First-principles data

Crystal	Symmetry	Case	Theory	Remark	Result
aqueous hydrolysis step [Ge(C₂H₃O₂)(OH)₄]⁻ + H₂O → [Ge(C₂H₃O₂)(OH)₅]²⁻ + H⁺	-	ligand, in any protonation state: acetate	r²SCAN-D4/SMD//B3LYP-D4 with 12 explicit outer waters	the same calculation in ωB97M-V/SMD missed its lab check; the method's mean absolute error on like measurements is 2.6 log units	acid dissociation constant (pKa) at 25 °C 8.3
amorphous In-Ga-Zn oxide (In:Ga:Zn = 2:1:2)	-	In atom (bonded to 5 O; 3.38 Å from the defect) at interstitial H (charge +1; as a hydroxyl; nearest metals Zn at 2.4 Å, In at 2.5 Å, Ga at 2.5 Å, Ga at 2.5 Å and Zn at 2.6 Å)	DFT-r2SCAN	not checked against measurements; a learned potential made the glass; without the cell's charged background, about 0.2 eV higher per unit of positive charge; with the core hole its sign may differ	initial-state In 1s core-level binding energy shift relative to the In average in the defect-free film 0.14 eV; In 1s binding energy shift in the initial-state approximation, relative to the same atom without the defect 0.05 eV
zinc-blende GaP	F4̄3m, cubic	Tiᵢ	r²SCAN with HSE06 band edges	a lower state may be missing; less sure for a partly filled d or f shell	transition level ε(+2/+1) measured from the VBM 0.60 eV; transition level ε(+2/+1) measured down from the CBM 1.66 eV; transition level ε(+1/0) measured from the VBM 1.93 eV; transition level ε(+1/0) measured down from the CBM 0.33 eV
the 180° domain wall on (21-30) in wurtzite ZnO	-	an IDB* with a kink every 2½ cells, whose step moves those kinks, at +4% biaxial strain across the polar axis	HSE06 on r²SCAN+rVV10 geometries	not checked against measurements	γDW 127.3 mJ/m²; domain-wall migration barrier per unit area 47.7 mJ/m²
hydroxyl-covered monoclinic HfO₂(1̄11) with OH densities of 2.3 nm⁻² (terminal) and 2.3 nm⁻² (bridging)	-	F atom (bonded to Mo, and to Hf of the surface; one of 3 alike) of intact adsorbed MoF6, at a coverage of 0.76/nm²	r²SCAN ΔSCF on r²SCAN+rVV10 geometries	not checked against measurements; partly dissociated, with a bond stretched by over 18%	F 1s binding energy shift relative to F bonded to Mo in gas-phase MoF₆ -3.15 eV; F 1s CLS in the initial-state approximation, relative to F bonded to Mo in isolated MoF₆ molecules -2.02 eV; core-hole screening part of the F 1s CLS relative to F bonded to Mo in an isolated MoF₆ molecule -1.13 eV
diamond cubic Si	Fd3̄m, cubic	interstitial Ni diffusion, path: the lowest for long-range travel, charge 0	DFT-HSE06	-	barrier height for migration 0.14 eV
adsorbate-free GaN(101̄0)	-	reaction H2O(g) → OH* + H* (dissociative adsorption; OH goes to the Ga atom and H to the N atom) at two bonded surface atoms (bare Ga and bare N), surface supercell of 1.32 nm²	rev-vdW-DF2//r²SCAN+rVV10	not checked against measurements	reaction energy ΔE, separated reactants → product -2.27 eV
antipolar Pbca phase of Hf₀.₅Zr₀.₅O₂ with 6.25% Si substitution on the cation sublattice	-	coherent with the (111) plane of the polar phase at -1% biaxial strain, in its own most stable orientation, one SQS supercell (Hf₁₅Zr₁₅Si₂O₆₄)	HSE06 on r²SCAN+rVV10 geometries	not checked against measurements	top of the occupied states relative to that of the polar orthorhombic Pca2_1 film, anion-aligned 0.13 eV; conduction-band-minimum shift from the polar Pca21 film's value, anion-aligned -0.31 eV
the reaction 1/2 [RhCl3]2(g) + 4 AlI3(g) → RhAl(s) + 3 AlClI2(g) + 3 I2(g)	-	-	ωB97M-V with measured sublimation enthalpies and rev-vdW-DF2's formation energy of the solid	this method missed its lab check	ΔH_rxn(298 K) -1.70 eV
the gas-phase reaction HfH(OMe)3 → Hf(OMe)3 + H	-	-	a collision-limit estimate on ωB97M-V//PBE0-D3(BJ)	not checked against measurements	upper bound on log10(k∞/s⁻¹) at 200 °C -19.1; upper bound on log10(k∞/s⁻¹) at 300 °C -12.5; upper bound on log10(k∞/s⁻¹) at 400 °C -7.9
gaseous Ti(iPr)(OMe)3⁻	-	doublet, anion of: isopropyltrimethoxotitanium	ωB97X-D3(BJ)	-	lowest single-ligand methoxide spin population (Hirshfeld analysis) 0.01; maximum Hirshfeld spin on an individual OCH₃ fragment 0.04
gas-phase DI process e⁻ + Si(CF₃)F → 2e⁻ + SiF⁺ + CF₃	-	-	PBE0-D3(BJ)//ωB97X-D3(BJ)	not checked against measurements	thermodynamic threshold energy at 0 K 10.34 eV
CH₃C(O)₂CHC(CH₃)O(ads) → CH₃C(CH)O(ads) + CH₃C(O)O(ads) on Ru(0001)	-	-	r²SCAN+rVV10//rev-vdW-DF2	not checked against measurements	reaction energy for separately adsorbed reactants and products -1.09 eV
Si0.5Ge0.5(100), with OH on each dimer's Si and H on its Ge, on alternate sides of the row	-	surface Ge atom (bonded to Si and 3 Ge; 2.7 Å below the surface's top heavy atom; one of 3 alike)	r²SCAN on r²SCAN+rVV10 geometries	one random arrangement of the alloy	Ge Bader charge (ground state) -0.15 e; Q_Bader of Ge (final state, incl. core-hole charge) -0.61 e
gas-phase DI process e⁻ + Ga(NCO)₃ → 2e⁻ + Ga(NCO)₂⁺ + NCO	-	-	r²SCAN-D4//ωB97X-D3(BJ)	not checked against measurements	thermodynamic threshold energy at 0 K 12.18 eV
amorphous Si₃₆N₂₂C₂₈H₅₄ (SiCN:H, [H] = 39 at.%)	-	reaction Si-CH3 + HBr → Si-Br + CH4 of one molecule with one Si-CH3 bond, attack on Si bonded to 1 N and 3 C, cleaving one 1.87 Å bond to C that carries 3 H and 1 Si, at 111°, 111° and 112° to that bond, site chosen for low TS energy	rev-vdW-DF2 on r²SCAN+rVV10 geometries	not checked against measurements; the glass is a bond-switching model	pre-reactive complex energy relative to the separated reactants (free molecule and empty glass) -0.25 eV